Computed values

## VCl3 (C2/m)
LDA results
remark: doubtful: it includes the strain energy of another functional's geometry
formation energy: -1.41 eV/atom
experiment: VCl3 (R-3): formation enthalpy = -580.7 kJ/mol (298 K)

## Cu₃Ti₂ (I4/mmm), (001) biaxial strain, ε∥ = +1%, ε⊥ = 0
PBEsol results
net magnetic moment: 0.14 μB/atom

## C20H8Cl4N2 (P21/c), at 2 GPa
HSE06+D3(BJ) results
computed smallest direct gap: 0.867 eV

## Au₄V (C2/m), shear strain of +1.2% between the [010] and [100] directions
PBEsol+DMFT results
largest lasting moment of a d shell in the paramagnet: 2.778 μB
largest instantaneous moment of a d shell: 3.097 μB

## Ga₂Fe₃Re₃ (Pmmm)
MACE-MPA-0 (machine-learned potential) results
formation energy: 0.12 eV/atom

## HfS₅ (Cmcm), same cell size and shape as TiS₅
r2SCAN+D3(BJ) results
mean distance to the nearest neighbour: 2.281 Å
mean distance from the Hf site to its 8 nearest neighbours: 2.540 Å

## Rh3Au (Cmmm)
LAK results
remark: doubtful: it includes the strain energy of another functional's geometry
formation energy: 0.21 eV/atom

## Ga₂Cu₂YBa (P3̄m1), under uniaxial strain of -1.2% in the [11̄00] direction
PET-OMat-S (machine-learned potential) results
volume: 23.0 Å³/atom